DFT results

Crystal, Symmetry, Functional, Remark, Result
ZnPd7Ba2P3, "I-4m2, tetragonal", r2SCAN, "metallic, and in good metals electrons carry most of the heat", B/G ratio 3.07; speed of longitudinal sound waves 4.21 km s⁻¹; transverse speed of sound 2.00 km s⁻¹; average speed of sound 2.25 km s⁻¹; Debye temperature 254 K; glass limit of κ_lat 0.65 W/(m K)
Ti3O8Se, "P1, triclinic", r2SCAN, -, theoretical energy band gap 2.86 eV
V5Nb5Si6, "Pm, monoclinic", r2SCAN, -, magnetic moment per atom 0.08 μB per atom
PtNb2Se6, "C2/m, monoclinic", HSE06, -, theoretical energy band gap 0.00 eV
HgP2, "P63/mmc, hexagonal", r2SCAN+rVV10, -, ΔEf 0.04 eV atom⁻¹
In2AgLa, "I4/mmm, tetragonal", r2SCAN, -, unscreened Drude plasma energy 4.10 eV; minimum unscreened plasma energy over polarizations 3.31 eV; lowest-energy plasmon 11.51 eV; plasmonic figure of merit −ε′/ε″ at 633 nm 0.69; percentage of solar radiation absorbed by an opaque slab 33 %; fraction of daylight transmitted by a 10-nm-thick film 26 %
SrPd4As3, P4/mmm, r2SCAN, -, shear modulus 33.1 GPa; Young modulus 89.9 GPa; Poisson ratio 0.36; density 8.19 g cm⁻³; bulk modulus (K) 105 GPa; AU 0.29
ZnRuNiTa, "F-43m, cubic", r2SCAN, -, magnetic moment per atom 0.11 μB per atom
PdEuSb, "Pnma, orthorhombic", r2SCAN, -, number of electrons in occupied 5d states per Eu atom 1.7; number of electrons in occupied 4f states per Eu atom 6.8; centroid of the occupied Eu 4f PDOS (EF = 0) -0.33 eV; number of electrons in occupied 4d states per Pd atom 9.3; centroid of the occupied Pd 4d PDOS (EF = 0) -2.91 eV; number of electrons in occupied 5s states per Sb atom 1.4
CaRu4P3, P4/mmm, r2SCAN, -, nearest-neighbour bond length d(Ru–P) 2.28 Å; nearest-neighbour bond length d(Ca–P) 3.13 Å
MnP2S6, "C2/c, monoclinic", r2SCAN, -, largest local spin moment inside an integration sphere 4.18 μ_B
Al5AgPtLa, "Imm2, orthorhombic", r2SCAN, -, "abs. cross section per particle volume (small sphere in water, 400–700 nm) 12 μm²/μm³; abs. cross section per particle volume (small sphere in water, 700–1350 nm) 4.7 μm²/μm³"
AuPt4La2P3, "P-4m2, tetragonal", r2SCAN, -, ρλ along the worst axis 32.1 ×10⁻¹⁶ Ω m²
AgB2PO6, "C2/c, monoclinic", r2SCAN+rVV10, -, band gap pressure coefficient 97.1 meV/GPa; theoretical volumetric deformation potential of the energy gap -3.74 eV; theoretical logarithmic volume derivative of the minimum direct bandgap -3.46 eV; bulk modulus (K) 38.5 GPa
Ni5MnSb, "P4/mmm, tetragonal", r2SCAN, -, Mn-3d N(EF) per eV per Mn atom 0.23; Ni-3d N(EF) per eV per Ni atom 0.68; Sb-5s N(EF) per eV per Sb atom 0.039; Sb-5p N(EF) per eV per Sb atom 0.31
α-BaB2O4, -, r2SCAN, -, 11 component of the elastic stiffness tensor in Voigt notation 121 GPa; 12 component of the elastic stiffness tensor in Voigt notation 55.0 GPa; 13 component of the elastic stiffness tensor in Voigt notation 25.4 GPa; 33 component of the elastic stiffness tensor in Voigt notation 40.7 GPa; 44 component of the elastic stiffness tensor in Voigt notation 6.5 GPa; 14 component of the elastic stiffness tensor in Voigt notation 4.6 GPa
C8H28Cl8N4O2Sn, P-1, r2SCAN + spin-orbit coupling, -, magnitude of the valence-band spin splitting 0.00 meV; coefficient α of the SOC-induced valence-band spin splitting 0.00 eV Å; CB spin splitting 0.00 meV; spin-splitting strength α in the conduction band 0.00 eV Å
Rb3NaZn2H8, P-3m1, r2SCAN, -, electron band mass 0.52 m₀
Ni5AgTe8, "F-43m, cubic", r2SCAN, -, nearest-neighbour bond length d(Ni–Te) 2.52 Å; nearest-neighbour bond length d(Ag–Te) 2.65 Å
VTi4Te8, "R-3m, rhombohedral", r2SCAN+rVV10, -, theoretical energy band gap 0.00 eV
MgAlO5P, "P21/c, monoclinic", r2SCAN shifted to the HSE06 gap, -, direct absorption onset at α = 1 μm⁻¹ 7.90 eV; theoretical absorption onset relative to the band gap 0.87 eV; direct absorption onset at α = 10 μm⁻¹ 8.73 eV; direct absorption coefficient at 589 nm 0.00 per μm; theoretical maximum power conversion efficiency of a 0.5 μm thick solar cell from direct absorption 0.0 %
La2Sc2Si2O, I4/mmm, r2SCAN, -, "abs. cross section per particle volume (small sphere in water, 400–700 nm) 16 μm²/μm³; abs. cross section per particle volume (small sphere in water, 700–1350 nm) 5.7 μm²/μm³"
AgSbH2F8, "P-1, triclinic", r2SCAN+rVV10 shifted to the HSE06 gap, -, direct absorption onset at α = 1 μm⁻¹ 5.51 eV; theoretical absorption onset relative to the band gap 1.02 eV; direct absorption onset at α = 10 μm⁻¹ 8.00 eV; direct absorption coefficient at 589 nm 0.00 per μm; theoretical maximum power conversion efficiency of a 0.5 μm thick solar cell from direct absorption 0.0 %
ThLi8Se6, "R-3, rhombohedral", r2SCAN, -, 15 component of the elastic stiffness tensor in Voigt notation -2.4 GPa
NaAsF6, Fm-3m, HSE06, -, theoretical direct band gap 8.11 eV; theoretical E_gap with SO coupling 8.10 eV
In2Ba2O5, "Pmm2, orthorhombic", r2SCAN, -, EFG tensor eigenvalue Vzz for Ba -8.31 ×10²¹ V/m²; EFG asymmetry parameter η at the Ba site 0.30; magnitude of CQ(Ba) 47.4 MHz; max. NQR freq. (Ba) 24.1 MHz
ZnV4AsN2, "P-6m2, hexagonal", r2SCAN, -, free-carrier plasma frequency 2.29 eV; Fermi velocity vF (rms) 2.08 ×10⁵ m/s; bulk resistivity × electron mean free path 21.1 ×10⁻¹⁶ Ω m²; smallest intraband plasma frequency 1.46 eV; largest principal plasma frequency 2.61 eV; resistivity–mean free path product along the best axis 16.6 ×10⁻¹⁶ Ω m²
GaVIr2, "I4/mmm, tetragonal", r2SCAN, -, atomic volume 13.8 Å³/atom
C12H11NO6, "P-1, triclinic", r2SCAN+rVV10, -, average net Bader charge per C atom 0.37 e; average net Bader charge per H atom 0.09 e; average net Bader charge per O atom -0.96 e; average net Bader charge per N atom 0.36 e
In3PtK3O8, "R-3m, rhombohedral", r2SCAN, -, number of electrons in occupied 3p states per K atom 5.9; centre of gravity of the occupied K 3p states with respect to the top of the valence band -12.66 eV; number of electrons in occupied 5d states per Pt atom 7.7; centre of gravity of the occupied Pt 5d states with respect to the top of the valence band -3.11 eV; number of electrons in occupied 5s states per In atom 0.6; centre of gravity of the occupied In 5s states with respect to the top of the valence band -4.77 eV
Zr2V4Zn3C3, C2/c, r2SCAN, -, average net Bader charge per Zr atom 1.63 e; average net Bader charge per V atom 1.15 e; average net Bader charge per Zn atom -0.74 e; average net Bader charge per C atom -1.89 e
Sr3Ag4Ge2, C2/m, r2SCAN, -, ρλ along the worst axis 153 ×10⁻¹⁶ Ω m²